Task: estimate the r²SCAN ΔSCF on r²SCAN+rVV10 geometries result for a surface Hf atom (bonded to 4 O, and to 3 F of the adsorbate; 0.8 Å below the adsorbate-free surface's top heavy atom) beside reacted MoF6 (split into F4Mo (on Hf and O) and 2 × F (on Hf)) on bare monoclinic HfO2(001) (coverage 0.95 per nm²) (remark: its lab check passed, but had no case like this; the surface is metastable, as it has a lower form; its calibration, in a metal, may not carry over; other products may be lower; less sure for a transition metal in a compound).
Answer: Hf 4f7/2 BE (vs. E_vac of the adsorbate-free surface, one-point calibration to experiment) 22.42 eV